* amorphous In-Ga-Zn oxide (In:Ga:Zn = 1:1:2), O atom (neighbours Ga at 1.84 Å (which has 4 O), Zn at 1.91 Å (4 O), Zn at 1.93 Å (4 O)), defect-free, quenched sample 5, 1 eV broadening, energy scale calibrated to ZnO's measured peak: r²SCAN with half a core hole (remark: such values missed their lab check; a learned potential made the glass) X-ray absorption onset E_onset at the O K edge (0.25 Mb criterion) 532.06 eV, centre of gravity of the oxygen K-edge X-ray absorption spectrum over 528–548 eV 538.98 eV, energy of the absorption maximum in the single-peaked O K-edge spectrum 538.0 eV
* decomposition of SiHCl3* to SiCl3* + H* over silicon-terminated tetragonal WSi2(112) with preadsorbed fluorine (14.5 atoms/nm²), slab area 1.24 × 10⁻¹⁴ cm² per cell: optB88-vdW//rev-vdW-DF2 (remark: the same calculation in rev-vdW-DF2 missed its lab check on clean surfaces' barriers; the layer has a lower arrangement that the search missed; the surface itself rearranges; counts from the reactant's rearranged layer; may include a further rebuilding of the surface; the barrier may be too low, as DFT didn't follow the whole path) transition-state energy referenced to the vapor-phase reactant 1.23 eV
* Si(100)-(2×1) slab fully Br-capped at the dimers, one Br per dimer atom, etch step (*Si)2SiBr2 + Cl(g) → (*Si)SiBr2Cl + *Si• (Cl• breaking the Si-Si back bond; once the site has reacted with 1 Br2), periodic surface cell, 1.18 nm² in area: rev-vdW-DF2//r²SCAN+rVV10 (remark: r2SCAN+rVV10 missed its lab check on barriers; includes the strain of a crowded layer; its electronic state is in doubt; one ligand starts as a bridge to another atom; other bonds change too; semilocal DFT tends to lower or remove radicals' barriers; without the halogen atom's spin-orbit coupling) transition state energy with respect to the separated reactants -0.45 eV
* boron monoarsenide (space group F-43m), interstitial Be at the core of the 90° Shockley partial dislocation with As core atoms, Burgers vector 1/6⟨112⟩, line along ⟨110⟩, glide plane (111), core structure: glide set, with the double-period reconstruction, one defect per 13.5 Å of line: HSE06 on r²SCAN geometries (remark: the same calculation in r2SCAN missed its lab check in Si; the core shifts or is rebuilt, so it depends on the defects' spacing; includes the potential of a charged line, which depends on the cell) binding energy to the dislocation, positive if they attract, Fermi level 46% of the way up the gap, charge -2 at the core and +2 in the bulk 3.75 eV
* the aqueous reaction S(O)2(OH)(OOH) + GeH(OH)2(GeH3) → H2SO4 + GeH(OH)2(OGeH3), undissociated molecules at 1 mol/L in pure water, no explicit solvent: PBE0-D3(BJ)/SMD//B3LYP-D4 (remark: checked against only a few measurements) Gibbs free energy change for the reaction at 25 °C -379.1 kJ/mol
* a free-standing (110) film of 6 cation layers cut from rutile (P42/mnm) GeO2, 2×1 cell, bare, doped with 2 N for O and 1 O vacancy per 36 Å² cell, dopants in the outermost cation layer: LDA on r²SCAN+rVV10 geometries (remark: not checked against measurements) energy of solution of nitrogen from NH3, releasing H2O 1.629 eV per N, doping-induced change in the vacuum level difference (dopant-side surface minus opposite surface) -0.29 eV
* the reaction RuHCl3* → RuCl3* + H* on Al/Ru-terminated RuAl(110): RPBE//rev-vdW-DF2 (remark: this method puts whole depositions too far uphill) ΔrE for separately adsorbed species 0.25 eV
* cadmium-doped wurtzite ZnO (25% of cation sites), (0001) thin film under 0% biaxial strain, one quasirandom Zn36Cd12O48 supercell, monodomain state: PBEsol (remark: not checked against measurements; the gap is narrow, which makes responses unsure) C11 180 GPa, C12 116 GPa, C13 105 GPa, C33 182 GPa, C44 30 GPa
* pseudomorphic Al0.25Ga0.75N on GaN(0001), N vacancy (charge 0; spin moment 1 μB; 3.6 Å into the GaN from the interface at the N face (000-1) of GaN; nearest its centre are Ga at 1.9 Å, Ga at 1.9 Å and Ga at 1.9 Å) in a stack: PBEsol on HSE06 geometries (remark: atoms' shifts narrowly missed their lab check; one small model of the interface; the alloy is an ordered stand-in) mean defect-induced chemical shift of the gallium 2p binding energy (initial state, 4 atoms at 1.9 Å from the defect centre) 0.34 eV, mean defect-induced chemical shift of the nitrogen 1s binding energy (initial state, 5 atoms at 3.1 Å from the defect centre) 0.14 eV, mean defect-induced chemical shift of the nitrogen 1s binding energy (initial state, 6 atoms at 3.2 Å from the defect centre) 0.01 eV, defect-induced initial-state ΔEB(Ga 2p) for one atom at a distance of 3.2 Å from the defect center -0.02 eV, defect-induced initial-state ΔEB(N 1s) for one atom at a distance of 3.3 Å from the defect center -0.06 eV
* hydroxylated α-Al2O3(0001), with 15.3 bridging OH per nm², those unreacted O-H bonds that were held in place (16 per cell) around the step Ru(chd)(CO)3 → Ru(chd)(CO)2* + CO (chd = 1,3-cyclohexadiene), 1.4 nm² cell: finite-field PBEsol (remark: not checked against measurements; each bond is taken as a local mode) total IR intensity of their stretching modes before the reaction step (electric field normal to the surface) 85 km/mol
* MgZnO2 (space group Pmc21), Ca on Mg's site, an ordered alloy, in the growth that favours it most, with chemical potentials relative to the elements of -5.31 eV for Ca and -4.85 eV for Mg: r²SCAN with HSE06 band edges (remark: the host itself is unstable; the chemical potentials are unsure; not checked against measurements) formation energy at the VBM for charge state +1 0.18 eV, formation energy at the VBM for charge state 0 0.48 eV, formation energy ΔEf with the Fermi level at the center of the bandgap 0.48 eV
* cation-codoped polar orthorhombic Hf0.5Zr0.5O2 containing Mg (6.25% of cation sites) and Nb (12.5% of cation sites), stress-free, Hf13Zr13Nb4Mg2O64 SQS supercell, one configuration: r²SCAN+rVV10 effective number of nearest neighbors of Nb 6.4, mean bond length at Nb sites 2.038 Å, effective number of nearest neighbors of Hf 6.7, mean bond length at Hf sites 2.127 Å, effective number of nearest neighbors of Zr 6.6, mean bond length at Zr sites 2.137 Å
* otherwise bare (10-10) surface of β-Si3N4 with 1.5 H adatoms per nm², periodic surface cell, 1.32 nm² in area: rev-vdW-DF2//r²SCAN+rVV10 surface-modification-induced change in vacuum level relative to the electrostatic potential at the slab center -0.32 eV
* Ni (space group Fm-3m), free-standing 2.94 nm thick (100) film, 17 atomic layers: PBEsol (remark: not checked against measurements) excess energy with respect to bulk at 0 K 0.116 eV per atom, surface excess energy based on nominal area at 0 K 2.63 J m-2
* Ru(EtCp)2 adsorbed on GaN(0001), with OH on three in four of the top Ga atoms and H2O on the rest, molecular adsorption, coverage 0.95 nm⁻²: r²SCAN+rVV10 (remark: the slab has an unscreened polarization field; the surface is metastable, as it has a lower form) min. nonbonded d(C···H), C in adsorbate, H in surface 2.33 Å
* HfN (space group Fm-3m), P trapped at a vacancy of Hf: PBEsol on rescaled r²SCAN geometries (remark: not checked against measurements; the small cell strains the interstitial, raising its energy) base-10 logarithm of the number of vacancies per host atom needed to bind half of the phosphorus atoms at 100 °C -39.4, base-10 logarithm of the number of vacancies per host atom needed to bind half of the phosphorus atoms at 400 °C -22.1, base-10 logarithm of the number of vacancies per host atom needed to bind half of the phosphorus atoms at 800 °C -14.1